DFT results

crystal & symmetry & system & method & remark & γ_surf [J m-2] \\
\hline
Hf4Zn2O & C2/m & (31-1) surface & DFT-r2SCAN & - & 1.8 \\
Hf₃YN(2 1 1) slab & Pm3̄m, No. 221 & - & DFT-r2SCAN & - & 1.4 \\
NiMo₂WB₃(1 1 3) slab & Cmcm, No. 63 & non-spin-polarized & DFT-r2SCAN & - & 3.1 \\
wurtsalt ZrZnN₂(101̄3) slab & - & - & DFT-r2SCAN & may be polar & 1.6 \\
TaInSr₂O₆(1 0 0) slab & I4/m, No. 87 & - & DFT-r2SCAN & - & 1.3 \\
Pt₂Zr₄N(3 3 1) slab & Fd3̄m, No. 227 & - & DFT-r2SCAN & - & 2.2 \\
Ba3WN4 & Pbca & (210) surface & DFT-r2SCAN & - & 0.8 \\
Sm3GaO6 & Cmc21 & (131) surface & DFT-r2SCAN & - & 1.3 \\